Calculated properties

1. V_O with added Cl near the a-SiO2/a-InGaZnO4 interface, at a depth of 0.8 Å in amorphous InGaZnO4 from interface 1: HSE06 hybrid DFT (remark: one site in one model) net spin magnetic moment in charge state +2 1 μB, d(Cl–Si), shortest bond of the Cl atom, q = +2 2.14 Å, IAO atomic charge of Cl for the defect in charge state +2 -0.18 e, Hirshfeld spin on the main spin-bearing atom, O, q = +2 0.63 μB
2. an O vacancy with added N near the interface of amorphous HfO2 on amorphous InGaZn4O7, 1.0 Å into the amorphous HfO2 from interface 1: HSE06 hybrid DFT (remark: one site in one model) net spin magnetic moment in charge state -1 0.00 μB, d(N–Zn), shortest bond of the N atom, q = -1 1.885 Å, IAO atomic charge of N for the defect in charge state -1 -1.11 e
3. Te-site Co in free-standing 2H-MoTe2 single layer: HSE06 hybrid DFT (remark: the spin is unsure; may be a broken-symmetry spin state; such sites, shapes and spins missed their lab check) net spin polarization N_↑ − N_↓ in the 0 charge state 1 μB
4. single Bi atom adsorbed on a suspended 2H-WS2 monolayer: HSE06 hybrid DFT (remark: such sites, shapes and spins missed their lab check) net spin polarization N_↑ − N_↓ in the +1 charge state 2 μB, Bi–S bond length to the nearest neighbor (q = +1) 2.60 Å, height of the Bi atom above the outermost atomic plane (q = +1) 2.56 Å, Bader charge of Bi for the defect in charge state +1 0.67 e, net spin polarization N_↑ − N_↓ in the 0 charge state 3 μB, Bi–S bond length to the nearest neighbor (q = 0) 4.01 Å
5. InSe (monolayer, freestanding) with O2 in place of one selenium atom: HSE06 hybrid DFT (remark: such sites, shapes and spins missed their lab check) net spin polarization N_↑ − N_↓ in the +2 charge state 0.0 μB, net spin polarization N_↑ − N_↓ in the +1 charge state 1 μB, net spin polarization N_↑ − N_↓ in the 0 charge state 0.0 μB, net spin polarization N_↑ − N_↓ in the -1 charge state 1 μB, net spin polarization N_↑ − N_↓ in the -2 charge state 0.0 μB
6. near-interface V_N in a pseudomorphic Al0.25Ga0.75N/GaN(0001) heterostructure, 4.1 Å into the Al0.25Ga0.75N from interface 2, the N face, (000-1), of GaN against Al0.25Ga0.75N, at a site bonded to 1 Al + 3 Ga: HSE06 hybrid DFT (remark: one site in one model) net spin magnetic moment in charge state +2 1 μB, minimum Ga–Ga distance across the vacancy (q = +2) 3.55 Å, Hirshfeld spin on the main spin-bearing atom, Ga, q = +2 0.16 μB
7. one N atom on free-standing pristine monolayer 1H-MoS2, where it lands: HSE06-D3(BJ) on r2SCAN+rVV10 geometries total spin moment Ms 1 μB, calculated gap between the highest occupied and lowest unoccupied states at Γ for a sheet supercell of 81 atoms 1.41 eV
8. Si dangling bond (backed by two N and one O) with added Br near the interface of SiO2 on Si3N4, at a depth of 0.7 Å in amorphous Si3N4 from interface 2: HSE06 hybrid DFT (remark: one site in one model) net spin magnetic moment in charge state 0 0.00 μB, d(Br–Si), shortest bond of the Br atom, q = 0 2.194 Å, IAO atomic charge of Br for the defect in charge state 0 -0.18 e
9. a-SiOₓ with x = 1.5 and one extra Ru atom, charge state -1, averaged over the lowest-energy site in each cell: r2SCAN meta-GGA (remark: the glass is a bond-switching model) total magnetization 1 μB
10. N-vacancy defect near the interface between SiO2 and GaN(1-100), 6.2 Å from the interface 2 plane, in GaN, coordinated to 4 Ga: HSE06 hybrid DFT (remark: one site in one model) net spin magnetic moment in charge state -1 0.00 μB, minimum Ga–Ga distance across the vacancy (q = -1) 2.65 Å
11. complex of fluorine with a Si dangling bond (back-bonded to 2 Si + 1 O) in the near-interface region of Al2O3 on Si(001), interface 1 (Al2O3 on the upper Si(001) face), 0.6 Å into the Si: HSE06 hybrid DFT (remark: one site in one model) net spin magnetic moment in charge state 0 0.00 μB, d(F–Si), shortest bond of the F atom, q = 0 1.601 Å, IAO atomic charge of F for the defect in charge state 0 -0.52 e
12. substitutional Ti at an inner S site in a freestanding TiS3 monolayer: HSE06 hybrid DFT (remark: the same atoms are lower as another defect; the spin is unsure; may be a broken-symmetry spin state; such sites, shapes and spins missed their lab check) net spin polarization N_↑ − N_↓ in the +2 charge state 2 μB
13. interstitial H near the interface of SiO2 on Si(001) under 1.5% biaxial compression, 0.5 Å into the amorphous SiO2 from interface 1, bonded to 1 Si at charge +1, bonded to 1 Si at charge -1: HSE06 hybrid DFT (remark: one site in one model) net spin magnetic moment in charge state +1 0.00 μB, d(H–Si), shortest bond of the H atom, q = +1 1.464 Å, IAO atomic charge of H for the defect in charge state +1 -0.10 e
14. O vacancy near the amorphous Al2O3/amorphous InGaZnO4 interface, d = 5.1 Å from interface 1 into a-Al2O3, local coordination 4 × Al: HSE06 hybrid DFT (remark: one site in one model) net spin magnetic moment in charge state +1 1 μB, minimum Al–Al distance across the vacancy (q = +1) 2.85 Å, Hirshfeld spin on the main spin-bearing atom, Al, q = +1 0.36 μB
15. O vacancy near the amorphous Al2O3/amorphous InGaZn4O7 interface, d = 3.0 Å from interface 2 into a-Al2O3, local coordination 3 × Al: HSE06 hybrid DFT (remark: one site in one model) net spin magnetic moment in charge state +2 0.00 μB, minimum Al–Al distance across the vacancy (q = +2) 3.35 Å
16. a Ga dangling bond (backed by three N) with added F near the interface of Al2O3 on Al0.25Ga0.75N(0001), 0.8 Å into the Al0.25Ga0.75N from interface 1, the Ga face, (0001), of Al0.25Ga0.75N against Al2O3: HSE06 hybrid DFT (remark: one site in one model; the passivant also bonds to other atoms) net spin magnetic moment in charge state 0 0.00 μB, d(F–Ga), shortest bond of the F atom, q = 0 1.835 Å, IAO atomic charge of F for the defect in charge state 0 -0.48 e
17. near-interfacial H_i defect in an a-Al2O3/a-In3GaZn2O8 stack, distance to interface 2 = 3.6 Å, in a-In3GaZn2O8, CN(O) = 1 at q = +1, CN(In) = 1 and CN(Zn) = 1 at q = -1: HSE06 hybrid DFT (remark: one site in one model) net spin magnetic moment in charge state +1 0.00 μB, d(H–O), shortest bond of the H atom, q = +1 0.994 Å, IAO atomic charge of H for the defect in charge state +1 0.36 e
18. N DB with two Al back bonds and one Ga back bond near the SiO2/Al0.25Ga0.75N interfaces on the polar faces, 1.0 Å inside Al0.25Ga0.75N from interface 2, SiO2/Al0.25Ga0.75N on the (000-1) N face: HSE06 hybrid DFT (remark: one site in one model) net spin magnetic moment in charge state -1 0.00 μB, d(N–Al), shortest bond of the N atom, q = -1 1.797 Å, IAO atomic charge of N for the defect in charge state -1 -1.06 e
19. one O2 molecule on free-standing graphene with a six-atom hole (one ring) whose 6 rim atoms are replaced by N, in its physisorption well: HSE06-D3(BJ) on r2SCAN+rVV10 geometries total spin moment Ms 2 μB
20. an O vacancy near the interface of monoclinic HfO2(001) on amorphous SiO2, 1.7 Å into the monoclinic HfO2 from interface 2, at a site bonded to 3 Hf: HSE06 hybrid DFT (remark: one site in one model) net spin magnetic moment in charge state +2 0.00 μB, minimum Hf–Hf distance across the vacancy (q = +2) 3.81 Å
21. extra F atom at the dangling bond of a C atom bound to three Si atoms near the interface in model 3 of SiO2 on the (0001) and (000-1) faces of 4H-SiC, 0.9 Å deep in 4H-SiC, interface 2, C-face (000-1) 4H-SiC/SiO2: HSE06 hybrid DFT (remark: one site in one model) net spin magnetic moment in charge state -2 0.00 μB, d(F–C), shortest bond of the F atom, q = -2 1.427 Å, IAO atomic charge of F for the defect in charge state -2 -0.32 e
22. O vacancy near the amorphous La2O3/amorphous HfO2 interface, d = 3.5 Å from interface 2 into a-La2O3, local coordination 4 × La: HSE06 hybrid DFT (remark: one site in one model) net spin magnetic moment in charge state +1 1 μB, minimum La–La distance across the vacancy (q = +1) 3.85 Å, Hirshfeld spin on the main spin-bearing atom, La, q = +1 0.28 μB
23. an O vacancy near the interface of amorphous Al2O3 on amorphous InGa3Zn2O8, 0.3 Å into the amorphous InGa3Zn2O8 from interface 1, at a site bonded to 1 Al + 1 Ga + 1 Zn: HSE06 hybrid DFT (remark: one site in one model) net spin magnetic moment in charge state +1 1 μB, shortest distance between neighboring atoms across the vacancy, Ga-Zn, charge state +1 2.73 Å, Hirshfeld spin on the main spin-bearing atom, Ga, q = +1 0.29 μB
24. Ge dangling bond (backed by three O) with added F near the interface of nitrided GeO2 on Ge(001), at a depth of 5.1 Å in amorphous GeO2 from interface 1: HSE06 hybrid DFT (remark: one site in one model) net spin magnetic moment in charge state 0 0.00 μB, d(F–Ge), shortest bond of the F atom, q = 0 1.713 Å, IAO atomic charge of F for the defect in charge state 0 -0.52 e
25. Si vacancy with added H near the interface of HfO2/SiO2 on Si0.75Ge0.25(001) strained to Si, 3.1 Å beneath interface 1 in Si0.75Ge0.25, upper (001) Si0.75Ge0.25–SiO2 interface: HSE06 hybrid DFT (remark: one site in one model) net spin magnetic moment in charge state -2 1 μB, d(H–Si), shortest bond of the H atom, q = -2 1.489 Å, IAO atomic charge of H for the defect in charge state -2 -0.06 e, Hirshfeld spin on the main spin-bearing atom, Si, q = -2 0.24 μB
26. one C atom on free-standing monolayer h-BN with a divacancy, translocation transition state: r2SCAN+rVV10 (remark: the top is a crossing of two spin states, not a saddle) total spin moment Ms 2 μB
27. V_O–Y complex (2 Y in place of 2 Hf adjacent to the vacancy) near the HfO2/InGaZnO4 interface (both amorphous), at a depth of 0.0 Å in amorphous HfO2 from interface 1: HSE06 hybrid DFT (remark: one site in one model) net spin magnetic moment in charge state -2 0.00 μB
28. B atom at an interstitial site inside a suspended 2H-WSe2 monolayer: HSE06 hybrid DFT (remark: the same atoms are lower as another defect; such sites, shapes and spins missed their lab check) net spin polarization N_↑ − N_↓ in the +1 charge state 0.0 μB, B–W bond length to the nearest neighbor (q = +1) 1.99 Å, Bader charge of B for the defect in charge state +1 -0.14 e, net spin polarization N_↑ − N_↓ in the 0 charge state 1 μB, B–W bond length to the nearest neighbor (q = 0) 2.04 Å, Bader charge of B for the defect in charge state 0 -0.08 e
29. Si vacancy near the SiO2/Si0.75Ge0.25(001) interface (Si0.75Ge0.25 strained to Si), d_int = 8.9 Å in Si0.75Ge0.25 (interface #2), 1NN shell: 1 Ge, 3 Si: HSE06 hybrid DFT (remark: one site in one model) net spin magnetic moment in charge state -1 1 μB, minimum Si–Si distance across the vacancy (q = -1) 2.70 Å, Hirshfeld spin on the main spin-bearing atom, Ge, q = -1 0.38 μB
30. As vacancy near the interface of Al2O3 on cation-terminated In0.5Ga0.5As(001), 4.8 Å in from the Al2O3-covered, cation-terminated bottom (001) surface of In0.5Ga0.5As, interface 2, site coordinated to 2 Ga and 2 In: HSE06 hybrid DFT (remark: one site in one model) net spin magnetic moment in charge state 0 1 μB, minimum In–In distance across the vacancy (q = 0) 3.07 Å, Hirshfeld spin on the main spin-bearing atom, In, q = 0 0.22 μB
31. an O vacancy near the interface of amorphous HfO2 on amorphous In3GaZn2O8, 0.7 Å into the amorphous In3GaZn2O8 from interface 2, at a site bonded to 1 Hf + 3 In: HSE06 hybrid DFT (remark: one site in one model) net spin magnetic moment in charge state 0 0.00 μB, minimum In–In distance across the vacancy (q = 0) 3.29 Å
32. dangling bond of Si3≡Si• type near the Si(001)/Si2N2O interface, 1.0 Å on the silicon side of interface no. 2: HSE06 hybrid DFT (remark: one site in one model) net spin magnetic moment in charge state -1 0.00 μB, length of the shortest bond formed by the Si atom, with Si, in the -1 charge state 2.386 Å, IAO atomic charge of Si for the defect in charge state -1 -0.30 e